Computed values

- GaCe in Cmcm, biaxially strained by +2% in the (001) plane, cell otherwise fixed: GGA-PBEsol avg. NN distance rNN 2.847 angstrom, shortest Ga–X distance (X in the first shell) 2.596 angstrom, maximum distance from Ga to its first-shell neighbors 2.596 angstrom
- ZnIrCa2C in P4/mmm, pressurized to 15 GPa: LDA near-Fermi-level density of states (DOS, window half-width ≈ 0.2 eV) 0.436 states/eV per atom
- ScSe2 in C2/m: GGA-PBEsol G_VRH 27.77 GPa, modulus of elasticity (Hill average) 69.29 GPa, Poisson's ratio (Voigt–Reuss–Hill average) 0.247, polycrystalline P-wave velocity 4.134 km s⁻¹, polycrystalline shear wave velocity 2.395 km s⁻¹, Debye temperature from elastic constants 277.5 K
- Nb2Sn3SSe9 in P3m1, +4.5% biaxial strain in the (0001) plane, other dimensions held: r2SCAN+rVV10 avg. NN distance rNN 2.696 angstrom, shortest Nb–X distance (X in the first shell) 2.679 angstrom, maximum distance from Nb to its first-shell neighbors 2.681 angstrom
- Ga5In2P5Sb2 in R3m, pressurized to 0.5 GPa: SG4 theoretical bandgap 0.00 eV
- MgYRh2Sn2 in P-3m1: MACE-MPA-0 (machine-learned potential) mean atomic volume 20.4 Å³/atom
- PbHgS2 in P3m1, on the lattice of SnHgS2: GGA-PBEsol average Fermi velocity 2.827 10⁵ m/s
- Al2PtIrMg4 in P-6m2: PET-OMAD-S (machine-learned potential) mean atomic volume 17.4 Å³/atom